Simulation summary

## ordered PtGe0.5Si0.5 (space group Pmc21, No. 26), biaxially strained by +1% in the (001) plane
DFT (PBEsol) results
cell length a: 3.688 Å
length of lattice vector b: 6.091 Å
c-axis lattice parameter: 5.607 Å
calculated density: 12.94 g/cm3
average nearest-neighbor distance: 2.442 Å
d_min(Si–first shell): 2.399 Å

## niobium molybdenum selenide (NbMoSe4) (space group P-6m2, No. 187)
PBE+D3(BJ) results
cell length a: 3.349 Å
c-axis lattice parameter: 12.59 Å
calculated density: 6.850 g/cm3
average nearest-neighbor distance: 2.561 Å

## palladium nickel silicide (PdNiSi2) (space group Pmn21, No. 31)
DFT (LDA) results
cell length a: 3.378 Å
length of lattice vector b: 5.337 Å
c-axis lattice parameter: 5.783 Å
calculated density: 7.048 g/cm3
average nearest-neighbor distance: 2.318 Å
d_min(Si–first shell): 2.317 Å

## L21 Zn2CuAu
DFT (PBE) results
cell length a: 6.164 Å
calculated density: 11.10 g/cm3
average nearest-neighbor distance: 2.669 Å
expt.: a = 6.112 Å (Cu2MnAl type)